| Crystal | Symmetry | Case | Theory | Remark | Result |
|---|---|---|---|---|---|
| a-HfO2 with an OH site density of 6.7 sites/nm² | - | tetrakis(dimethylamido)hafnium adsorbed on a full inhibitor layer of acetylacetone (enol) (bound by Hacac + OH* → C5H7O2* + H2O; 3.3 per nm²), 1.19 nm² cell | r²SCAN+rVV10 | not checked against measurements; one patch of a glass that a learned potential made | molecular adsorption energy (negative if bound) -0.74 eV |
| zinc-blende SiGe | F-43m, no. 216 | missing Si atom (v_Si), an ordered alloy, in its lowest form at each charge | hybrid DFT (HSE06) | not checked against measurements | lowest principal value of the elastic dipole (positive if it expands the crystal) (charge +1, Fermi level at the valence band top) -5.6 eV; middle principal value of the elastic dipole (positive if it expands the crystal) (charge +1, Fermi level at the valence band top) -5.5 eV; highest principal value of the elastic dipole (positive if it expands the crystal) (charge +1, Fermi level at the valence band top) 0.4 eV |
| otherwise clean GaAs(111)A-2×2 | - | reaction CH3* + H* → CH4(g) (recombinative desorption) at two bonded surface atoms (Ga-CH3 and As-H), 1.66 nm² cell | transition-state theory on HSE06-D3(BJ)//r²SCAN+rVV10 | r2SCAN+rVV10 missed its lab check on barriers; a higher saddle may lie on the way | log10 of the rate constant of crossing the barrier in s⁻¹ (400 °C) 1.8; log10 of the rate constant of crossing the barrier in s⁻¹ (550 °C) 3.9; log10 of the rate constant of crossing the barrier in s⁻¹ (700 °C) 5.3 |
| a-SiO2 with an OH site density of 4.1 sites/nm² | - | reaction [CH3O3S]* + Mo(CO)6 → [CH3O3S]Mo(CO)5* + CO at a full inhibitor layer of methanesulfonic acid (bound by MeSO3H + OH* → CH3SO3* + H2O; 3.4 per nm²), 1.45 nm² cell, gas at 10 Pa | transition-state theory on HSE06-D3(BJ)//r²SCAN+rVV10 | not checked against measurements; one patch of a glass that a learned potential made; the slab has a lower form; with estimated vibrations | log10 of the net rate per site in s⁻¹, ignoring competing reactions (150 °C) -10.8; log10 of the net rate per site in s⁻¹, ignoring competing reactions (250 °C) -8.7; log10 of the net rate per site in s⁻¹, ignoring competing reactions (350 °C) -7.2 |
| (2×2) phase of fcc-site O on Ir(111) at 1/4 ML coverage | - | surface Ir atom (bonded to 9 Ir, and to Al of the adsorbate; 1.2 Å below the adsorbate-free surface's top heavy atom) beside reacted AlMeCl2 (split into AlCl2 (on Ir and O) and CH3 (on O)), coverage 0.98 per nm² | r²SCAN on r²SCAN+rVV10 geometries | other products may be lower | Bader charge of Ir (ground state) -0.61 e; Bader charge of Ir (with the core hole, counting its charge) -0.72 e |
| reaction Al(N(CH3)2)3* → Al(N(CH3)2)2* + N(CH3)2* on Al/Rh-terminated RhAl(110) precovered with 12.4 F per nm² | - | 1.77 nm² cell | rev-vdW-DF2 | this method missed its lab check on clean surfaces' barriers; the layer has a lower arrangement that the search missed; the surface itself rearranges; the layer rearranges into a lower form than its reference; may include a further rebuilding of the surface; it binds differently on the clean surface | energy of the transition state less that on the clean surface, both relative to the gas -0.27 eV |
| Si | - | Pt–Na defect pair (Pt_Si–Na_i), net spin 1 μB at charge 0 and 0 μB at charge -1 | HSE06 + one-dimensional multiphonon theory | the spin is unsure; such values missed their lab check badly, and real capture can be far faster | direct multiphonon capture cross-section at 300 K (electron capture at charge 0) 1.2e-15 cm²; direct multiphonon capture cross-section at 150 K (electron capture at charge 0) 9.7e-16 cm²; direct multiphonon capture cross-section at 450 K (electron capture at charge 0) 1.3e-15 cm²; direct multiphonon capture coefficient at 300 K (electron capture at charge 0) 2.6e-08 cm³/s; activation energy of the capture cross-section near 300 K (electron capture at charge 0) 0.00 eV |
| vacancy of Sb in free-standing monolayer antimonene (buckled honeycomb) | - | - | hybrid DFT (HSE06) | depends on the cell's size; not checked against measurements | formation energy when neutral (from solid Sb) 1.76 eV; formation energy when neutral (with Sb from the monolayer itself) 1.82 eV |
| BuSH adsorbed on bare NiAl(110) | - | coverage 1.08 per nm², intact | vdW-DF2 | - | shortest bond from adsorbate S to surface Ni 2.54 Å |
| octahedral-to-trigonal-bipyramidal coordination change from singlet [ZnBr(H2O)5]⁺ to singlet [ZnBr(H2O)4]⁺ in water | - | balanced by liquid water | ωB97M-V/SMD//B3LYP-D4 with 12 explicit outer waters and a learned potential's vibrations | not checked against measurements; unsure by about 10 kJ/mol | standard Gibbs energy change at 25 °C 1.0 kJ/mol |
| CHC on Co/Si-terminated CoSi(100) with 15.4 preadsorbed Si atoms per nm² | - | 1.17 nm² cell | rev-vdW-DF2 | this method missed its lab check on clean surfaces; the surface itself rearranges | formation energy (against CH4(g) and H2(g)) 2.60 eV; change in adsorption energy from the clean surface (positive if weaker) -0.67 eV |
| CNCNC* on Ni(111) | - | - | rev-vdW-DF2 | this method missed its lab check | formation energy (against CH4(g), NH3(g) and H2(g)) 6.74 eV |
| gas-phase dissociative electron attachment e⁻ + Mo(EtCp) → Mo + EtCp⁻ | - | - | B2GP-PLYP-D3(BJ)//ωB97X-D3(BJ) | not checked against measurements | thermochemical threshold energy at 0 K 0.68 eV |
| amorphous 1:1:4 indium-gallium-zinc oxide | - | Ga atom (bonded to 5 O; 3.82 Å from the defect) at an O vacancy holding one H (charge -1; as H on metal; the missing O was bonded to 1 Ga and 2 Zn; nearest metals Zn at 1.6 Å, Zn at 1.7 Å, Zn at 2.1 Å, Zn at 2.2 Å and Zn at 3.3 Å) | DFT (r2SCAN) | not checked against measurements; a learned potential made the glass; it may ionize in a larger cell; metals trap two of the electrons, and in HSE06 such forms are almost never as stable as charge +1; includes a lasting rearrangement of the glass; without the cell's charged background, about 0.2 eV higher per unit of positive charge; with the core hole its sign may differ | initial-state Ga 1s binding-energy shift (relative to its element's mean in the defect-free film) -0.14 eV; initial-state Ga 1s binding-energy shift (relative to the same atom without the defect) 0.19 eV |
| amorphous form of In2O3 | - | O atom (bonded to 3 In at 2.12 to 2.26 Å), defect-free, quenched sample 3 | LAK on r²SCAN geometries | such values missed their lab check; a learned potential made the glass; the sign means little, as η is near 1 | quadrupole coupling C_Q of ¹⁷O -1.55 MHz |
| gas-phase dissociative electron attachment e⁻ + InH(NEtMe) → InH⁻ + NEtMe | - | - | r²SCAN-D4//ωB97X-D3(BJ) | not checked against measurements | thermochemical threshold energy at 0 K 0.65 eV |
| dangling bond of N3≡Ga• type near the GaN(0001)/Al2SiO5 interface | - | 0.9 Å into the GaN from interface 1, the Ga face, (0001), of GaN against Al2SiO5, total charge +1, reaction: Ga-H + H on an anion → bare Ga + H2 | DFT (r2SCAN) | one path at one site in one model; the reactants have a lower arrangement; not checked against measurements | forward barrier 0.09 eV; reaction energy (final less initial state) -0.06 eV |
| amorphous Ga2O3 | - | O atom (bonded to 3 Ga at 1.83 to 1.93 Å) (the lower in coupling of 2 such), defect-free, quenched sample 2 | DFT (r2SCAN) | such values missed their lab check; a learned potential made the glass | quadrupole coupling C_Q of ¹⁷O 5.94 MHz; field-gradient asymmetry η 0.44 |
| gaseous Ga(CF3)3 | - | name: tris(trifluoromethyl)gallium | binary-encounter-Bethe (BEB) theory on Hartree-Fock orbitals with an ωB97M-V threshold | not checked against measurements | electron-impact ionization rate coefficient (Maxwellian electrons, kT = 2 eV) 5.2e-17 m³/s; electron-impact ionization rate coefficient (Maxwellian electrons, kT = 3 eV) 6.1e-16 m³/s; electron-impact ionization rate coefficient (Maxwellian electrons, kT = 5 eV) 6.1e-15 m³/s; electron-impact ionization rate coefficient (Maxwellian electrons, kT = 10 eV) 5.1e-14 m³/s |
| amorphous 1:2:1 indium-gallium-zinc oxide | - | O atom (neighbours Ga at 1.81 Å (which has 4 O), Ga at 1.92 Å (5 O), In at 2.19 Å (6 O); 1.67 Å from the defect) at an O vacancy (charge +2; the missing O was bonded to 3 Ga; nearest metals Ga at 2.0 Å, Ga at 2.1 Å, Ga at 2.2 Å, Zn at 2.7 Å and Zn at 3.1 Å) | r²SCAN with a full core hole | such values missed their lab check; a learned potential made the glass | shift of the onset of the O K-edge absorption (relative to the same atom without the defect) 0.49 eV; shift of the centroid of the O K-edge absorption (relative to the same atom without the defect) -0.23 eV |
| a-InGaZnO4 (low density, 4.75 g/cc) | - | O atom (bonded to 3 Ga; 1.71 Å from the defect) at interstitial H (charge +1; as a hydroxyl; nearest metals Ga at 2.3 Å, Ga at 2.6 Å, In at 2.7 Å, Ga at 2.9 Å and Ga at 3.1 Å) | DFT (r2SCAN) | not checked against measurements; a learned potential made the glass; includes a lasting rearrangement of the glass; without the cell's charged background, about 0.2 eV higher per unit of positive charge; with the core hole its sign may differ | initial-state O 1s binding-energy shift (relative to its element's mean in the defect-free film) 0.37 eV; initial-state O 1s binding-energy shift (relative to the same atom without the defect) 0.94 eV |
| wurtzite AlN | P63mc | P on N's site, charge +3, spin 1/2, about C1 symmetry, nucleus: Al with 3 N at 1.83 to 1.86 Å and 1 P at 2.49 Å, 2.49 Å from the atom with the most spin | PBEsol on HSE06 geometries | a lower, rearranged state exists; the isotropic part lacks core polarization | isotropic ²⁷Al hyperfine coupling a 7.00 MHz; axial ²⁷Al hyperfine coupling b (A∥ = a + 2b) 5.86 MHz |
| H at the Ir/TaN coincidence phase boundary, (111) plane of Ir against the Ta-terminated (0001) plane of WC-type TaN | - | one solute atom per 1.02 nm², matched at 16:13 surface cells, rotated by 13.9°, TaN strained by 2.7% and 2.7% | DFT (r2SCAN) | not checked against measurements; an idealized interface, with no sites tried inside the TaN; the host has moments that may be an artifact; the conductor would break within itself first | free-surface segregation energy from an interstitial site in bulk Ir (negative if bound) (solute on the TaN fracture surface) -2.57 eV |
| LaPt4In | F-43m | r2SCAN structure | DFT-PBEsol | - | ballistic conductance per area (across the (001) plane) 0.391 ×10¹⁵ S/m²; ballistic conductance per area (across the (110) plane) 0.397 ×10¹⁵ S/m²; ballistic conductance per area (across the (111) plane) 0.389 ×10¹⁵ S/m² |
| β-Si3N4(0001) (6.0 NH2/nm², 6.0 NH/nm²) | - | N atom (in C6H18N3Ti; bonded to 2 C and Ti; one of 3 alike) of the adsorbed product of the step N-H* + Ti(NMe2)4 → N-Ti(NMe2)3* + HNMe2, coverage 0.67 per nm² | r²SCAN on r²SCAN+rVV10 geometries | the product may have lower forms | Bader charge of N (ground state) -1.25 e; Bader charge of N (with the core hole, counting its charge) -1.19 e; adsorbate's gain of Bader electrons with the core hole (which overstates the charge transfer) 0.16; range of the initial-state N 1s shifts over the like atoms (highest less lowest) 0.44 eV |
| bare ruthenium(0001) | - | reaction Hf(NMe2)4 → Hf(NMe2)3* + NMe2* (Hf(NMe2)4 = tetrakis(dimethylamido)hafnium) at a full inhibitor layer of acetic acid (bound by AcOH → C2H3O2* + ½ H2; 7.6 per nm²), less one molecule per cell,, 1.57 nm² cell, gas at 10 Pa | transition-state theory on rev-vdW-DF2//r²SCAN+rVV10 | not checked against measurements; a surface atom is drawn up, over an unknown barrier; from a constrained structure, not a true saddle; the final products' energy is unknown; with estimated vibrations | log10 of the net rate per site in s⁻¹, ignoring competing reactions (150 °C) -62.9; log10 of the net rate per site in s⁻¹, ignoring competing reactions (250 °C) -52.2; log10 of the net rate per site in s⁻¹, ignoring competing reactions (350 °C) -44.8 |
| polar Pca2₁ ZrO2 containing Gd on 6.25% of cation sites together with compensating O-site vacancies on 1.56% of O sites | - | (111) film at +1% biaxial strain, one quasi-random Zr30Gd2O63 cell, single domain, axis 1 the long one and 3 along the polarization as counted from fluorite | r²SCAN+rVV10 | not checked against measurements | piezoelectric constant e33 -0.86 C/m²; piezoelectric constant e31 -1.05 C/m²; piezoelectric constant e32 -1.69 C/m²; piezoelectric constant e15 -0.06 C/m²; piezoelectric constant e24 0.86 C/m² |
| a-Al2O3/a-InGa3Zn2O8 stack | - | mean line of the regular In atoms inside the amorphous InGa3Zn2O8 in a stack | PBEsol on HSE06 geometries | one small model of the interface | standard deviation over atoms of the initial-state In 3d shift 0.20 eV |
| amorphous In-Ga-Zn oxide (In:Ga:Zn = 1:4:1) | - | Ga atom (bonded to 5 O; 2.44 Å from the defect) at interstitial H (charge -1; as a hydroxyl; nearest metals Ga at 2.4 Å, Ga at 2.4 Å, Ga at 2.5 Å, In at 2.7 Å and In at 2.9 Å) | DFT (r2SCAN) | such values missed their lab check; a learned potential made the glass; metals trap two of the electrons, and in HSE06 such forms are almost never as stable as charge +1; includes a lasting rearrangement of the glass | quadrupole coupling C_Q of ⁷¹Ga 22.6 MHz; field-gradient asymmetry η 0.76 |
| Au adatom on freestanding monolayer 1T-HfS2 | - | - | r²SCAN+rVV10 + SOC | a shallow level, mostly set by the cell's size; depends on the cell's size; such values missed their lab check | transition level above valence band (+1/0) 1.31 eV; transition level below conduction band (+1/0) 0.25 eV; transition level relative to the vacuum level (+1/0) -5.33 eV |
| gaseous PCl2(NEt2) | - | name: dichloro(diethylamino)phosphine | ωB97M-V//ωB97X-D3(BJ) | - | P 3p share of the extra electron's orbital in the relaxed anion 69 %; Cl 3p share of the extra electron's orbital in the relaxed anion 14 %; N 2p share of the extra electron's orbital in the relaxed anion 12 %; root-mean-square radius of the extra electron's orbital in the relaxed anion 1.8 Å |
| 4-atom W cluster on bare WC(0001), ending in W | - | lowest form found, unreacted with the surface | DFT-PBEsol | the same calculation in r2SCAN+rVV10 missed its lab check | binding energy per atom against isolated adatoms (positive if bound) 0.74 eV; energy to detach one atom as an isolated adatom 1.66 eV; energy per atom relative to the bulk metal 1.46 eV; binding energy per atom against free atoms (positive if bound) 7.68 eV; energy to split into adsorbed clusters of 2 and 2 atoms 2.00 eV |